Simulation summary

| Crystal | Space group | System | Theory | Remark | Result |
|---|---|---|---|---|---|
| CuInMg2S4 | I-42m, #121 | - | Boltzmann equation in r2SCAN+rVV10 | - | share of the lattice thermal conductivity that is tunnelling between modes at 300 K by the Boltzmann equation in r2SCAN 1.91 %; ratio of the best direction's lattice thermal conductivity to the worst's at 300 K by the Boltzmann equation in r2SCAN 1.32; lattice thermal conductivity in its worst direction at 300 K by the Boltzmann equation in r2SCAN 7.09 W/(m K); mean width of the phonons, as a share of their frequency, at 300 K by the Boltzmann equation in r2SCAN 2.15 %; mean lattice thermal conductivity at 300 K by the Boltzmann equation in r2SCAN 8.61 W/(m K) |
| MgTe3Zn2 | Imm2, #44 | (010) surface plane | DFT (r2SCAN) | - | surface energy 0.30 J/m2 |
| Ag2BeGeSe4 | I-4 | - | AMSET without the carriers' screening of phonons (r2SCAN's bands fitted to HSE06's, with spin-orbit coupling) | - | share of polar phonons in the pure crystal's scattering of electrons at 600 K 92 %; ratio of the best axis's peak power factor with electrons at 600 K by AMSET to the worst axis's at that doping 1.4; peak power factor with electrons at 600 K by AMSET along the best axis 6.0 μW/(cm K²); conductivity with 10¹⁹ electrons per cm³ at 600 K by AMSET 177 S/cm; mobility with 10¹⁹ electrons per cm³ at 600 K by AMSET 111 cm²/(V s) |
| AlMg2Zn3 | R-3m, #166 | - | DFT (r2SCAN) | - | spin polarisation of the current, negative for the minority spin 0.00 %; lowest plasma frequency of any direction 6.63 eV; highest plasma frequency of any direction 6.79 eV; resistivity times mean free path 11.0 10⁻¹⁶ Ω m²; resistivity times mean free path, along the best axis 11.0 10⁻¹⁶ Ω m²; resistivity times mean free path, along the worst axis 11.0 10⁻¹⁶ Ω m² |
| Ca2Cl7Na3 | Cmc21, #36 | - | hybrid DFT (HSE06) | - | computed least direct gap 6.62 eV |
| Ge2MoO5 | P21/c, #14 | - | r2SCAN+rVV10 | - | computed band gap 1.77 eV |
| BiPt2Te3 | P-3m1 | - | DFT (r2SCAN) | - | ratio of the second-greatest to the greatest of the three principal plasma energies 1; share of sunlight that a flat surface absorbs 38 %; transmittance of daylight through a film 10 nm thick 23 %; plasmonic quality −ε1/ε2 at 633 nm 0.12; reflectance at 633 nm 56 %; contrast of the reflectance between polarisations at 633 nm 1 points |
| Al2Cu3Pd4 | P-3m1, #164 | - | DFT (r2SCAN) | - | highest vibration at Γ, without the longitudinal shift 288 cm⁻¹; lowest optical vibration 87 cm⁻¹; root-mean-square frequency of the vibrations 187.8 cm⁻¹ |
| C2KNdO6 | Pmn21, #31 | - | PBE0 | 4f levels left out | computed least direct gap 7.26 eV; computed band gap with spin-orbit coupling 7.05 eV |
| Cd2GeN4Sn | Pmn21, #31 | - | DFT (r2SCAN) | - | lattice thermal conductivity along a at 300 K by the Boltzmann equation in r2SCAN 26.88 W/(m K); lattice thermal conductivity along b at 300 K by the Boltzmann equation in r2SCAN 19.78 W/(m K); lattice thermal conductivity along c at 300 K by the Boltzmann equation in r2SCAN 26.32 W/(m K); free path beyond which half of the heat is carried at 300 K by the Boltzmann equation in r2SCAN 250.4 nm; mean lattice thermal conductivity with one isotope of each element at 300 K by the Boltzmann equation in r2SCAN 25.84 W/(m K); share of the heat-carrying phonons' scattering that is by four-phonon collisions at 300 K by the Boltzmann equation in r2SCAN 5.8 % |
| SiTe4Zn2 | I-4, #82 | - | r2SCAN+rVV10 | - | bulk modulus 40 GPa |
| GaNdO4Sr | I4mm, #107 | - | an optimally tuned hybrid (PBE-based) | 4f levels left out | computed excess of the least direct gap over the band gap, by the optimally tuned hybrid 0.29 eV; tuned share of exact exchange at short range 25.1 %; spread of the Wannier function that it's tuned on 1.31 Å² |